Calculated properties

hexagonal TaNbW₂S₄Se₄ [P6̄m2, #187] by GFN1-xTB (tight binding) -> cell volume per atom 17.4 A^3/atom
Fe3Co2Pt [P2/m] by EAM (force field) -> G_Hill 78.30 GPa, VRH-averaged elastic modulus E 209.9 GPa, isotropic Poisson ratio (VRH) 0.340, isotropic aggregate VP 5.292 km/s, transverse sound velocity vt of the polycrystalline aggregate 2.603 km/s, Debye temperature ΘD from the average sound velocity 385.4 K
rhombohedral TiTa₂NbC₄ [R3m, #160], (112̄0) slab, 6.3 Å thick by DFT (PBE) -> surface energy γ 3.31 J m⁻²
NbSiAs, (100) film, about 10 Å thick, with Sn for the outermost As by DFT (PBEsol) -> vacuum work function 4.47 eV
Li₆VCl₈ Suzuki phase, neutral vacancy on the Cl sublattice (6-fold site), supercell of 30 atoms by HSE06 hybrid DFT -> calculated width of the largest electronic gap close to EF 2.260 eV, calculated gap between the highest occupied and lowest unoccupied levels 0.969 eV, total spin magnetic moment of the cell 6.992 μB, largest local magnetic moment (spin contribution) 2.656 μB
rutile GeO₂ [P4₂/mnm, #136], (001) slab, 4.3 Å thick by DFT-LDA (remark: doubtful: it includes the strain energy of another functional's geometry) -> surface energy γ 2.81 J m⁻²
monoclinic MgGeO₃ [C2/m, #12], (100) slab, 6.2 Å thick by r2SCAN meta-GGA (remark: doubtful: it includes the strain energy of another functional's geometry) -> surface energy γ 0.43 J m⁻²
C49 TiSi₂, (100) slab, 5.3 Å thick by DFT-LDA (remark: doubtful: it includes the strain energy of another functional's geometry) -> surface energy γ 2.47 J m⁻²